First-principles data

Mg2C2O3S3 [C2] by DFT (PBE) → hole mass (harmonic mean over directions) 3.661 m_e, shear modulus (Hill average) 8.88 GPa, Young's modulus (Hill average) 24.56 GPa, Poisson's ratio (Hill average) 0.383, longitudinal speed of sound in a polycrystal 4.917 km/s
PtS2, sheet, +4% biaxial strain in its plane by DFT (PBEsol) → hole mass (harmonic mean over directions) 0.759 m_e, energy relative to the unstrained cell 37.44 meV/atom, mean in-plane stress, positive in tension 4.027 N/m